r²SCAN gives orthorhombic Pr3Zn11 (space group Immm) a λ of 0.58, a percentage of the electron-phonon coupling constant λ from the three lowest branches of 30 %, a critical temperature for superconductivity with the 4f electrons treated as nonmagnetic of 1.3 K, an anisotropic superconducting Tc neglecting 4f magnetic moments of 1.4 K, a critical temperature Tc from McMillan's formula with 4f magnetism ignored of 1.5 K and a critical temperature Tc from the Allen–Dynes formula with the 4f electrons treated as nonmagnetic of 1.6 K.
r²SCAN gives orthorhombic SrCu2GeSe4 (space group Ama2) (absolute temperature 300 K) a lattice thermal conductivity κL of 1.3 W m-1 K-1, a lattice thermal conductivity κ_pure of isotopically pure material of 1.3 W m-1 K-1, a phonon thermal conductivity κph in grains of size 100 nm of 0.96 W m-1 K-1, a phonon thermal diffusivity of 0.79 mm²/s, a volumetric heat capacity at constant volume of 1.66 MJ/(m³ K) and a heat-capacity-weighted anharmonic linewidth-to-frequency ratio in percent of 4.4.
r2SCAN+U gives orthorhombic ZnFeAlO4 (space group Imma) (absolute temperature 300 K) a single-grain lattice thermal conductivity κl (a axis, 100 nm grain) of 10 W m-1 K-1, a b-axis lattice thermal conductivity of a single 100 nm grain of 10 W m-1 K-1 and a c-axis lattice thermal conductivity of a single 100 nm grain of 9.1 W m-1 K-1.
r²SCAN gives trigonal BaRu2O6 (space group P-31m) a Ba RMS displacement per axis at 0 K of 0.040 angstrom, a Ru RMS displacement per axis at 0 K of 0.033 angstrom and an O RMS displacement per axis at 0 K of 0.058 angstrom.
r²SCAN gives orthorhombic FeSeS (space group Pmn21) (remark: signs depend on the cell's orientation) a piezoelectric strain tensor component d15 of 0.6 pC/N, a piezoelectric strain tensor component d24 of -0.9 pC/N, a piezoelectric strain tensor component d31 of 1.1 pC/N, a piezoelectric strain tensor component d32 of 0.2 pC/N and a piezoelectric strain tensor component d33 of 0.1 pC/N.
r²SCAN gives IrAsTe (space group P213) an Ir RMS displacement per axis at 298 K of 0.052 angstrom, an As RMS displacement per axis at 298 K of 0.058 angstrom and a Te RMS displacement per axis at 298 K of 0.056 angstrom.
r²SCAN gives rhombohedral Zn3GaAlSe6 (space group R3) a maximum thickness-shear electromechanical coupling coefficient k² of 0.3 %, a maximum effective transverse piezoelectric stress constant of a clamped thin film of 0.08 C/m² and a max. energy harvesting FoM of 0.08 GPa.
r2SCAN+U predicts that Ba2MnNbO6 (space group I4/mmm) has a formation enthalpy of -3.0 eV/atom.
r2SCAN and r2SCAN+rVV10 gives hexagonal LiBaSb (space group P63/mmc) an ε_inf of 8.53, an ionic permittivity of 10.8, an index of refraction of 2.92, a birefringence of 0.153, an electronic zero-frequency reflectivity R(0) of 0.240 and an electronic part of the polarisability (αel) of 16.2 Å³ per formula unit.
r2SCAN+U gives MgCoSiO4 olivine a vibrational free energy at 50 K of 83 meV atom⁻¹, a vibrational free energy at 100 K of 82 meV atom⁻¹, a vibrational free energy at 200 K of 76 meV atom⁻¹, a vibrational free energy at 298 K of 63 meV atom⁻¹, a vibrational free energy at 600 K of -7 meV atom⁻¹ and a vibrational free energy at 1000 K of -155 meV atom⁻¹.
r²SCAN predicts that LaPtAl (space group Pnma) (remark: without LO-TO splitting) has a highest Γ-point phonon frequency of 268 1/cm.
r²SCAN predicts that hexagonal Sc3PdAu2In3 (space group P-62m) has a high-frequency edge of the phonon DOS of 244 1/cm, a ⟨ωph⟩ of 133 1/cm, a ΘD from the first moment of the phonon DOS of 256 K, a width of the largest phonon bandgap of 0 1/cm, a zero-point energy (ZPE) of 24.8 meV atom⁻¹ and a specific isochoric heat capacity cv at T = 298 K of 0.220 kJ/(kg K).